Calculated properties

Within r²SCAN, YRuGa in Pnma is found to have a mean Bader charge on yttrium atoms of 1.61 e, a mean Bader charge on ruthenium atoms of -1.32 e and a mean Bader charge on gallium atoms of -0.29 e.